| formula | space group | method | result |
|---|---|---|---|
| YNi2Ga3 | P6/mmm, hexagonal | r2SCAN | mean Bader charge (Y) 1.66 e; mean Bader charge (Ni) -0.48 e; mean Bader charge (Ga) -0.24 e |
| Ca3MgNi | C2/m, monoclinic | r2SCAN | mean Bader charge (Ca) 1.13 e; mean Bader charge (Mg) -1.78 e; mean Bader charge (Ni) -1.61 e |
| Be2CoBr6 | C2/c, monoclinic | r²SCAN+U+rVV10 | mean Bader charge (Be) 1.69 e; mean Bader charge (Co) 1.11 e; mean Bader charge (Br) -0.75 e |
| TaW4Ir5 | P4/mmm, tetragonal | r2SCAN | mean Bader charge (Ta) 1.21 e; mean Bader charge (W) 0.92 e; mean Bader charge (Ir) -0.98 e |